Simulation summary

polar orthorhombic (Pca21) Hf$_{0.5}$Zr$_{0.5}$O$_{2}$ with In on 3.12% of the cation sites and Ta on 3.12% of the cation sites, 0 GPa, one Hf$_{15}$Zr$_{15}$InTaO$_{64}$ quasirandom supercell, spatially uniform +P to −P switching, tetragonal pathway by r²SCAN+rVV10 (remark: this method missed its lab check; real films switch at far lower fields) → intrinsic coercive field for forward switching, from the steepest slope of the energy path 14.3 MV/cm, intrinsic coercive field for backward switching, from the steepest slope of the energy path 15.0 MV/cm
Si(001)-(2×1):Cl at an in-plane strain of +3.0%, reaction GeH4(g) + Cl* → H* + GeH3Cl(g) (exchange with a surface group; the two bonds swap partners) at a surface Si atom, surface supercell of 2.51 nm² by rev-vdW-DF2//r²SCAN+rVV10 (remark: not checked against measurements) → activation barrier relative to the adsorbed state 1.38 eV, apparent activation energy (TS relative to the separated reactants) 1.27 eV, reverse reaction barrier relative to the adsorbed product state 1.16 eV, overall barrier height, largest energy difference between any state and a later, higher one, counting desorption 1.38 eV
hexagonal Re$_{2}$N (rhenium nitride) [P6$_{3}$/mmc], at the r2SCAN equilibrium geometry by PBEsol → average carrier speed at the Fermi level 6.28 ×10⁵ m/s
CH$_{3}$F adsorbate on Cu(111) by optB88-vdW//rev-vdW-DF2 (remark: the same calculation in rev-vdW-DF2 missed its lab check on binding energies) → harmonic-oscillator adsorption free energy at 10 Pa, 200 °C 0.74 eV, harmonic-oscillator adsorption free energy at 10 Pa, 300 °C 0.93 eV, harmonic-oscillator adsorption free energy at 10 Pa, 400 °C 1.11 eV
the aqueous cleavage of the Si-N bond of Si(OH)2-NH in the ring Si(OH)2NH(SiH2NH)3 (a cluster model of silicon nitride) by acid hydrolysis with H3O⁺, 3 further explicit waters, etchant at 1 mol/L, associative path by r²SCAN-D4/SMD//B3LYP-D4 (remark: this method missed its lab check; ωB97M-V's Si-N barriers are far below those from measured etch rates) → Gibbs free energy barrier at 25 °C (largest rise from the reactants or any preceding minimum) 41.0 kJ mol⁻¹, log10 of the pseudo-first-order Eyring rate constant per bond in s⁻¹ at 25 °C and 1 mol/L etchant 5.6
zinc blende aluminum arsenide [F-43m], point defect Si$_{\mathrm{Al}}$, charge +1, defect conc. 1E20 cm-3, w/o free-carrier scattering by PBEsol (partly with r²SCAN force constants) + T-matrix and Boltzmann transport (remark: the same calculation in r2SCAN missed its lab check on dopants that give free carriers; the defect's scattering is probably a little low) → κ$_{lat}$ at 300 K with the defect modeled as a pure force-constant perturbation 57.1 W m-1 K-1
monoclinic hafnia [P2$_{1}$/c], point defect B$_{\mathrm{Hf}}$, 0 charge state, S = 1/2, symmetry close to C1 by r²SCAN on HSE06 geometries → total spin population on the B atoms 0.00 electrons, total spin population on the Hf atoms -0.03 electrons, total spin population on the O atoms 1.03 electrons
self-trapped-hole peroxide state (q = +2) in a-In-Ga-Zn-O with In:Ga:Zn = 4:1:1, in a few-Å radius around an O site at the VB edge, original nearest neighbors Zn 1.98 Å, In 2.05 Å, In 2.13 Å by DD-PBE0 (remark: a learned potential made the glass; not checked against measurements, and a related check on crystals missed; one site in one model) → (+2/0) transition level below the conduction band 1.55 eV, (+2/0) transition level above the valence band 1.43 eV
hexagonal titanium silicon carbide (Ti$_{3}$SiC$_{2}$) [P6$_{3}$/mmc], point defect Cu$_{\mathrm{Si}}$ by optB86b-vdW on r²SCAN geometries (remark: not checked against measurements) → heat of solution of copper (references: bulk Cu and bulk Si) 1.29 eV
β-Si$_{3}$N$_{4}$(0001) with NH$_{2}$ and NH coverages of 6.0 and 6.0 nm⁻², band of the antisymmetric C-H stretch of CH3 bonded to N (the higher in wavenumber of 2 such; one mode per cell) at the reacting site after the step N-H* + Hf(NEtMe)4 → N-Hf(NEtMe)3* + HNEtMe, simulation cell of 1.5 nm² by rev-vdW-DF2 (remark: the product may have lower forms) → average bond length for the stretching mode 1.103 Å
surface of dried amorphous SiO$_{2}$, with exposed Si atoms under strain and 1.4 free OH per square nanometre, O atom (bonded to Ru, and to Si of the surface) of intact adsorbed RuO4, surface coverage 0.69 nm⁻² by r²SCAN+rVV10 (remark: one small patch, and a learned potential made the glass; the surface is metastable, as it has a lower form) → O–Ru bond length 1.80 Å, O–Si bond length to the surface 1.75 Å, vertical distance above the highest heavy atom of the adsorbate-free surface 0.2 Å
dissociative electron capture by RhF to give Rh + F⁻ in the gas phase by ωB97M-V//ωB97X-D3(BJ) (remark: not checked against measurements; a ground state's spin is unsure; an atom's spin-orbit lowering may be too small) → 0 K thermochemical threshold energy 0.90 eV